First-principles data

At the DD-PBE0 on HSE06 geometries level, S on O's site in rutile SnO2 [P42/mnm] (charge +1, spin 1/2, about C2v symmetry, nucleus: Sn with 6 O at 2.03 to 2.07 Å, 4.84 Å from the atom with the most spin) (remark: this charge is never the stable one; the isotropic part lacks core polarization) shows an isotropic ¹¹⁹Sn hyperfine coupling a of 11.2 MHz and an axial ¹¹⁹Sn hyperfine coupling b (A∥ = a + 2b) of 0.30 MHz.